{"formula": "CsPbHoCl₆", "sg": "P312", "xc": "r2SCAN+rVV10 shifted to the HSE06 gap", "remark": "4f levels left out", "onset of direct absorption at 1 per μm [eV]": 5.67, "calculated onset above band gap [eV]": 0.11, "onset of direct absorption at 10 per μm [eV]": 5.72, "direct absorption at 589 nm [per μm]": 0.00, "efficiency of an ideal solar cell 0.5 μm thick by direct absorption [%]": 0.0}
{"formula": "C₁₄H₁₁N₂O₁₁Tb", "sg": "P1̄", "xc": "r2SCAN+rVV10", "mean electron effective mass [electron masses]": 5.70}
{"formula": "LaPt₂Al", "sg": "P6₃/mmc", "xc": "DFT-r2SCAN", "colour CIELAB (L*)": 71, "colour CIELAB (a*)": 12, "colour CIELAB (b*)": -2, "colour CIELAB (C*)": 12}
{"formula": "Ca₄Au₅Zn₃", "sg": "Pm", "xc": "DFT-r2SCAN", "mean Bader charge (Ca) [e]": 1.42, "mean Bader charge (Au) [e]": -1.16, "mean Bader charge (Zn) [e]": 0.04}
{"formula": "MgTaSn", "sg": "P4/nmm", "xc": "DFT-r2SCAN", "absorption of a small sphere in water (400 to 700 nm) [μm²/μm³]": 10, "absorption of a small sphere in water (700 to 1350 nm) [μm²/μm³]": 6.2}
{"formula": "BiAlRuO₆", "sg": "P4₂nm", "xc": "r2SCAN shifted to the HSE06 gap", "refractive index at 589 nm (across c)": 2.94, "refractive index at 589 nm (along c)": 1.96}
{"formula": "Ca₂LaBiO₆", "sg": "R3̄", "xc": "DFT-r2SCAN", "hole mass (in the ab plane) [m_e]": 4.5, "hole mass (along c) [m_e]": 4.5}
{"formula": "C₉H₁₂N₂O₂S", "sg": "P2₁", "xc": "r2SCAN+rVV10", "electron density of states mass [m_e]": 4.3, "effective density of conduction states at 300 K [per cm³]": 2.2e+20, "distance to the next conduction band [eV]": 0.23, "hole mass [m_e]": 7.0, "hole density of states mass [m_e]": 7.9, "effective density of valence states at 300 K [per cm³]": 5.5e+20}